Calculations on a single vacancy neighboring the H interstitial in α-Ge (at the measured lattice, charge 0, spin 1/2, about Cs symmetry, nucleus: Ge with 4 Ge at 2.45 to 2.47 Å, 4.17 Å from the atom with the most spin, mean of 2 alike) with HSE06 hybrid DFT (remark: probably depends on the cell's size; sensitive to the k-mesh; rough, as it's sensitive to the k-mesh; the isotropic part lacks core polarization) yield an isotropic ⁷³Ge hyperfine coupling a of -6.89 MHz and an axial ⁷³Ge hyperfine coupling b (A∥ = a + 2b) of -2.51 MHz.